formula	symmetry	case	functional	remark	result
tetragonal YAsTe	P4/nmm	-	DFT-PBEsol	-	density of states within about 0.4 eV of the Fermi level 0.325 states/eV per atom
trigonal MgYCuP2(11-20) slab	P3m1	16.0 Å slab	DFT-r2SCAN	-	surface energy 1.14 J/m²
monoclinic W3MoS4Te4	Cm	-	DFT-HSE06	doubtful: it includes the strain energy of another functional's geometry	formation energy -0.53 eV per atom
orthorhombic Li2CdSiO4	Pmn21	Si-site B (B_Si), on 1 of 4 sublattice sites	N12-SX	-	calculated widest gap near the Fermi level 2.746 eV; calculated gap between filled and empty levels 1.503 eV; net spin moment of the cell 1 μB; largest spin moment on one atom 0.501 μB
trigonal ordered GaP0.5Sb0.5(11-20) slab	P3m1	8.1 Å slab	DFT-HSE06	-	calculated smallest direct gap 1.872 eV
monoclinic In4AlP2Sb3(010) slab	Cm	6.5 Å slab	DFT-HSE06	-	mean distance to the nearest neighbour 2.566 Å; distance between the film's outermost nuclei 5.180 Å; shortest distance between two atoms 2.371 Å
monoclinic MgSbSe2I(010) slab	C2/m	6.1 Å slab	DFT-HSE06	-	calculated smallest direct gap 1.193 eV
tetragonal TaMoO4	I41md	-	r2SCAN+D3(BJ)-ATM	-	volume 11.4 Å³ per atom
tetragonal BaPtSi3(100) slab	I4mm	8.8 Å slab	DFT-PBEsol	-	surface energy 0.99 J/m²
orthorhombic SrHf2N3	Immm	neutral Hf interstitial (Hf_i), 30-atom supercell	rev-vdW-DF2	-	density of states within about 0.4 eV of the Fermi level 0.274 states/eV per atom
monoclinic AlICl6	P21	-	r2SCAN+D3(BJ)	-	lattice constant a 6.084 Å; lattice constant b 10.92 Å; lattice constant c 7.021 Å
tetragonal Ba4InO(001) slab	I41/a	9.0 Å slab	DFT-HSE06	-	density of states within about 0.2 eV of the Fermi level 0.870 states/eV per atom